Calculated properties

Crystal & Symmetry & Theory & Result \\
\hline
monoclinic Ag$_{7}$Ga$_{3}$Zn$_{2}$ & P2/m, No. 10 & r2SCAN meta-GGA & number of electrons in occupied 4d states per Ag atom 9.8; barycentre of the filled part of the Ag 4d band referenced to the Fermi energy -5.19 eV; number of electrons in occupied 3d states per Zn atom 10; barycentre of the filled part of the Zn 3d band referenced to the Fermi energy -7.76 eV; number of electrons in occupied 4s states per Ga atom 1.4; barycentre of the filled part of the Ga 4s band referenced to the Fermi energy -6.33 eV \\
Sr3Ga2S6 & C2/c & r2SCAN shifted to the HSE06 gap & photon energy at which the direct absorption coefficient reaches 1 μm⁻¹ 4.30 eV; theoretical absorption threshold measured from the band-gap energy 0.31 eV; photon energy at which the direct absorption coefficient reaches 10 μm⁻¹ 4.61 eV; α at 589 nm (direct transitions only) 0.00 per μm; η$_{max}$ of an ideal 0.5 μm thick solar cell (direct transitions only) 0.0 % \\
cubic TaW$_{7}$ & Im$\bar{3}$m, No. 229 & r2SCAN meta-GGA & average Bader volume of Ta 13.6 Å3; average Bader volume of W 16.4 Å3 \\
orthorhombic Cu$_{2}$Ho$_{2}$O$_{5}$ & Pna2$_{1}$, No. 33 & r2SCAN shifted to the HSE06 gap & n(0) 1.97; high-frequency dielectric constant 3.89; real refractive index (589 nm) 2.02; long-wavelength birefringence 0.088; Δn at 589 nm 0.106; Abbe value 26 \\
tetragonal CrRh$_{6}$Sc & P4/mmm, No. 123 & r2SCAN meta-GGA & G-modulus 116 GPa; elastic modulus 295 GPa; transverse contraction ratio 0.27; crystallographic density D$_{x}$ 10.5 g/cm^3; bulk modulus (K) 218 GPa; universal anisotropy index A^U 0.55 \\
monoclinic AgCuF$_{4}$ & C2/c, No. 15 & HSE06 hybrid DFT & theoretical minimum vertical gap between the valence and conduction bands 1.28 eV; theoretical band gap including spin-orbit coupling 1.17 eV \\
La3Mg2Zn & Cmmm & r2SCAN meta-GGA & E$_{form}$ -0.18 eV atom⁻¹ \\
orthorhombic Cu$_{3}$Pd$_{5}$ & Cmmm, No. 65 & r2SCAN meta-GGA & electronic density of states at the Fermi level N(E$_{F}$) 0.88 per eV per atom \\
orthorhombic MgPd$_{2}$ & Pnma, No. 62 & r2SCAN meta-GGA & N_4d(E$_{F}$) of Pd in states/(eV·Pd atom) 0.14 \\
triclinic PdRh$_{2}$Sr$_{8}$ & P$\bar{1}$, No. 2 & r2SCAN meta-GGA & average Bader volume of Sr 34.9 Å3; average Bader volume of Rh 52.7 Å3; average Bader volume of Pd 58.3 Å3 \\
InAlF4 & C2/c & r2SCAN meta-GGA & electron band mass 0.82 mₑ \\
orthorhombic B$_{5}$ClEu$_{2}$O$_{9}$ & Pnn2, No. 34 & r2SCAN meta-GGA & number of electrons in occupied 5d states per Eu atom 0.7; mean energy of the filled europium 5d states measured from the valence band edge -6.69 eV; number of electrons in occupied 4f states per Eu atom 7.0; mean energy of the filled europium 4f states measured from the valence band edge -0.15 eV; number of electrons in occupied 2p states per B atom 1.0; mean energy of the filled boron 2p states measured from the valence band edge -9.50 eV \\
monoclinic PtSnSr$_{2}$ & P2$_{1}$/m, No. 11 & r2SCAN meta-GGA & E$_{form}$ -0.81 eV atom⁻¹ \\
tetragonal As$_{2}$NbSi$_{2}$Ta & P4mm, No. 99 & r2SCAN meta-GGA & N_5d(E$_{F}$) of Ta in states/(eV·Ta atom) 0.35; N_4d(E$_{F}$) of Nb in states/(eV·Nb atom) 0.42; N_3p(E$_{F}$) of Si in states/(eV·Si atom) 0.054; N_4s(E$_{F}$) of As in states/(eV·As atom) 0.022; N_4p(E$_{F}$) of As in states/(eV·As atom) 0.14 \\
tetragonal AlSi$_{7}$Ti$_{4}$ & I$\bar{4}$m2, No. 119 & r2SCAN meta-GGA & number of electrons in occupied 3d states per Ti atom 3.2; barycentre of the filled part of the Ti 3d band referenced to the Fermi energy -2.19 eV; number of electrons in occupied 3p states per Al atom 2.1; barycentre of the filled part of the Al 3p band referenced to the Fermi energy -4.64 eV; number of electrons in occupied 3p states per Si atom 2.8; barycentre of the filled part of the Si 3p band referenced to the Fermi energy -4.15 eV \\
monoclinic Ir$_{4}$Nb$_{3}$V & P2/m, No. 10 & r2SCAN meta-GGA & average Bader volume of Nb 12.5 Å3; average Bader volume of V 9.7 Å3; average Bader volume of Ir 19.0 Å3 \\